Calculated properties

[r²SCAN+rVV10] non-crystalline SiO2 bearing 4.1 fluorine atoms per nm², etch step (*O)SiF3 + HF(g) + HF(g) → *OH + HF(g) + SiF4(g) (HF breaking the last Si-O back bond, with a second HF as the proton's relay; once the site has reacted with 2 HF), reaction site: Si, initial bonds to F: 1.56, 1.57 and 1.57 Å, to O: 1.60 Å, bond broken: 1.60 Å, cell area: 1.45 nm² (remark: one patch of a glass that a learned potential made; one site of one small amorphous model; the surface is metastable, as it has a lower form): bond length d_O–H in the product for the bond formed in the reaction = 0.97 Å